| Formula | Symmetry | System | Method | Remark | Result |
|---|---|---|---|---|---|
| Cd2 Hg4 S1 Te5 | P3m1 | uniaxial strain ∥ [11̄00]: +1.5%, transverse dimensions constant | Stillinger-Weber (force field) | without LO-TO splitting | ω_max(Γ) 304 cm⁻¹ |
| Cu1 Hf1 Nb1 Ta1 | F4̄3m | - | PBEsol | - | bulk resistivity at room temperature 23.0 μΩ-cm |
| Al1 Mn3 V2 | Cmmm | uniaxial strain ∥ [100]: +1.6%, transverse dimensions constant | r2SCAN | doubtful; without LO-TO splitting | ω_max(Γ) 344 cm⁻¹ |
| Cl6 Cs2 Si1 | Fm3̄m | - | PBEsol+D3(BJ) | - | computed minimum vertical band gap 3.527 eV |